DFT results

GGA-PBEsol run on AlRu₆Ti₅ (Immm, orthorhombic) finished: DOS within ~0.4 eV of EF = 0.346 states/eV per atom, isotropic shear modulus μ (Hill approximation) = 115.0 GPa, E_VRH = 296.2 GPa, Poisson's ratio (Voigt–Reuss–Hill average) = 0.288, polycrystalline longitudinal sound velocity = 6.681 km/s, S-wave velocity of the polycrystalline material = 3.648 km/s
HSE run on Ga₃BN₂As₂ (Cm, monoclinic), neutral arsenic monovacancy (VAs) (next to 2 B and 2 Ga), 32-atom cell finished: DOS within ~0.4 eV of EF = 0.099 states/eV per atom
GGA-PBEsol run on GaZnIr₂ (P4/mmm, tetragonal), neutral zinc antisite on the gallium site (ZnGa), 32-atom cell finished: DOS within ~0.4 eV of EF = 0.356 states/eV per atom
optB88-vdW run on Pt3ZrTeSe7 (P3m1) (remark: doubtful: the average over energy may be far from the value at the Fermi level itself, and can even change the other way) finished: DOS within ~0.4 eV of EF = 0.250 states/eV per atom
HSE run on Sn₂SSe₂Te (Imm2, orthorhombic), antimony at the tin position (SbSn) (next to 1 S, 3 Se and 2 Te), 1 in 12 finished: DOS within ~0.4 eV of EF = 0.101 states/eV per atom
TM run on In4Bi3SbO8 (R-3m) (remark: doubtful) finished: DOS within ~0.4 eV of EF = 0.184 states/eV per atom
MS1 run on SnPd₄Ca₂Ge₃ (P4̄m2, tetragonal) finished: DOS within ~0.4 eV of EF = 0.472 states/eV per atom
HSE run on Ti4Ir4SiGe3 (Pm) (remark: doubtful: the cells may differ in a second way, such as a distortion that only some of them made, so their differences needn't come from the stated change) finished: DOS within ~0.4 eV of EF = 0.408 states/eV per atom, enthalpy of mixing ΔH_mix from the Pnma end members TiIrSi and TiIrGe = -7.823 meV/atom
HISS run on AlCo₂RuC (P4/mmm, tetragonal) finished: DOS within ~0.4 eV of EF = 0.215 states/eV per atom, spin polarisation of the electronic states near the Fermi level = 19.86 %, maximum local spin moment = 1.587 μ_B
N12 run on TaFe2Ni9 (P4/mmm), neutral Ni vacancy (site 1 of 4), 48-atom cell finished: DOS within ~0.4 eV of EF = 0.896 states/eV per atom, spin polarisation of the electronic states near the Fermi level = -50.01 %, total magnetization of the cell = 36.2 μ_B, maximum local spin moment = 2.879 μ_B
HSE run on RuVTa₆ (I4/mmm, tetragonal), iron at the ruthenium position (Fe_Ru), 1 in 4 finished: DOS within ~0.4 eV of EF = 0.782 states/eV per atom
r2SCAN+rVV10 run on MnBi₂Pd₃O₈ (P1̄, triclinic), tin at the bismuth position (SnBi), 1 in 4 finished: DOS within ~0.4 eV of EF = 0.148 states/eV per atom, spin polarisation of the electronic states near the Fermi level = 11.31 %, total magnetization of the cell = 5.772 μ_B, maximum local spin moment = 2.651 μ_B
r²SCAN run on Al₃ZnLi₂Ni₃Sc₃ (Imm2, orthorhombic) finished: DOS within ~0.4 eV of EF = 0.566 states/eV per atom, isotropic shear modulus μ (Hill approximation) = 55.45 GPa, E_VRH = 140.9 GPa, enthalpy of mixing ΔH_mix from the F4̄3m end members ScNiZnAl and ScNiLiAl = -9.380 meV/atom, Poisson's ratio (Voigt–Reuss–Hill average) = 0.271, polycrystalline longitudinal sound velocity = 6.265 km/s
r²SCAN run on Ni₃TiSi₈ (R3̄m, rhombohedral), cobalt at the nickel position (CoNi) (site 2 of 2), 1 in 12 finished: DOS within ~0.4 eV of EF = 0.325 states/eV per atom
r²SCAN run on ZnRhY₆ (C2/m, monoclinic), neutral zinc monovacancy (VZn), 32-atom cell finished: DOS within ~0.4 eV of EF = 1.180 states/eV per atom
r2SCAN-L run on Y3IrPdAgIn3 (P3) finished: DOS within ~0.4 eV of EF = 0.537 states/eV per atom
r²SCAN run on Tl₂CuAgCl₆ (I4/mmm, tetragonal) finished: DOS within ~0.4 eV of EF = 0.226 states/eV per atom
HSE run on Zn₂Ca₃Sr (P4mm, tetragonal), copper at the zinc position (CuZn) (next to 4 Ca and 4 Sr), 1 in 8 finished: DOS within ~0.4 eV of EF = 0.705 states/eV per atom
r2SCAN+SOC run on AlCo₃Zr₂ (P6₃/mmc, hexagonal), platinum at the cobalt position (PtCo), 5.56% Pt (remark: doubtful: the average over energy may be far from the value at the Fermi level itself, and can even change the other way) finished: DOS within ~0.4 eV of EF = 0.860 states/eV per atom
r²SCAN run on FeMnScB₂ (I4̄m2, tetragonal), chlorine at the boron position (ClB), 10% Cl finished: DOS within ~0.4 eV of EF = 0.423 states/eV per atom, spin polarisation of the electronic states near the Fermi level = 7.25 %, total magnetization of the cell = 16.81 μ_B, maximum local spin moment = 2.266 μ_B
r²SCAN run on Sn3SiGe4 (Amm2), neutral Ge-on-Sn antisite (next to 2 Ge and 2 Sn), 32-atom cell finished: DOS within ~0.4 eV of EF = 0.067 states/eV per atom
HSE run on Si₄C (I4₁/amd, tetragonal), phosphorus at the silicon position (PSi) (next to 2 C), 1 in 40 finished: DOS within ~0.4 eV of EF = 0.079 states/eV per atom
GGA-PBEsol run on Ni₃Cr (P6₃/mmc, hexagonal), neutral nickel monovacancy (VNi), 24-atom cell finished: DOS within ~0.4 eV of EF = 1.272 states/eV per atom, total magnetization of the cell = 0.022 μ_B, maximum local spin moment = 1.827 μ_B
HSE run on Ta2WMoSe8 (P-6m2), neutral Ta vacancy, 36-atom cell finished: DOS within ~0.4 eV of EF = 0.284 states/eV per atom